Formula  Symmetry  Case  Method  Remark  ²⁷Al isotropic hyperfine coupling constant [MHz]  ²⁷Al anisotropic hyperfine constant b (A∥ = a + 2b) [MHz]
wurtzite AlN  P63mc  S on N's site next to Sc on Al's site, charge 0, spin 1/2, about Cs symmetry, nucleus: Al with 4 N at 1.85 to 1.95 Å, 2.81 Å from the atom with the most spin  DD-PBE0 on HSE06 geometries  rough, as it's sensitive to the k-mesh; the isotropic part lacks core polarization  6.95  0.59
alpha-Al2O3  R-3c  Bi on Al's site, charge -1, spin 1/2, about C3 symmetry, nucleus: Al with 6 O at 1.88 to 1.99 Å, 3.2 Å from the atom with the most spin  DFT-HSE06  the isotropic part lacks core polarization  0.45  2.15